Formula	System	Theory	Remark	Result
SiO2 in non-crystalline form	reaction Si-O + HBr → Si-Br + H-O of one molecule with one Si-O bond, single 1.63 Å bond picked for low TS energy, attacked Si 4-fold coordinated by O, leaving O 2-fold coordinated by Si, bond angle at that O 122°	PBE0-D3(BJ) on r²SCAN+rVV10 geometries	a learned potential made the glass	theoretical HOMO–LUMO gap at Γ of the initial molecule-free cell 8.25 eV; theoretical reactant-state energy gap of the cell at the Gamma point (molecule alongside) 7.34 eV; theoretical supercell bandgap at the Γ point in the transition state 6.80 eV; theoretical cell bandgap at the Γ point after the reaction 7.37 eV
hydrogenated amorphous silicon carbonitride (SiCN:H) with 39% H (modelled as Si36N22C28H54)	reaction Si-C + H2O → Si-OH + H-C of one molecule with one Si-C bond, at one 1.89 Å bond picked as typical, with the attacked Si bonded to 3 N and 1 C, and the leaving C to 2 H and 2 Si at angles of 107°, 110° and 115° to the bond	r²SCAN+rVV10	the glass is a bond-switching model	theoretical HOMO–LUMO gap at Γ of the initial molecule-free cell 3.89 eV; theoretical reactant-state energy gap of the cell at the Gamma point (molecule alongside) 3.93 eV; theoretical supercell bandgap at the Γ point in the transition state 3.71 eV; theoretical cell bandgap at the Γ point after the reaction 3.86 eV
porous low-k organosilicate glass (SiCOH) with two methyl groups per three Si atoms (simulated as Si27C18O45H54)	reaction Si-O + HF → Si-F + H-O of one molecule with one Si-O bond, at one 1.63 Å bond in a bridge with Si–O–Si angle 138°, chosen for an energetically low product, nearest neighbours 3 O and 1 C for the attacked Si and 2 Si for the leaving O	PBE0-D3(BJ) on r²SCAN+rVV10 geometries	the glass is a bond-switching model	theoretical HOMO–LUMO gap at Γ of the initial molecule-free cell 7.82 eV; theoretical reactant-state energy gap of the cell at the Gamma point (molecule alongside) 7.80 eV; theoretical cell bandgap at the Γ point after the reaction 7.82 eV
amorphous SiO2 containing one OH for every six silicon atoms (simulated as Si36O75H6)	reaction Si-O + HCl → Si-Cl + H-O of one molecule with one Si-O bond, site selected as typical, Si–O distance 1.6 Å, first shell of 4 O for the attacked Si and 2 Si for the leaving O, Si–O–Si = 150°	PBE0-D3(BJ) on r²SCAN+rVV10 geometries	the glass is a bond-switching model	theoretical HOMO–LUMO gap at Γ of the initial molecule-free cell 8.26 eV; theoretical reactant-state energy gap of the cell at the Gamma point (molecule alongside) 7.75 eV; theoretical supercell bandgap at the Γ point in the transition state 7.18 eV; theoretical cell bandgap at the Γ point after the reaction 8.10 eV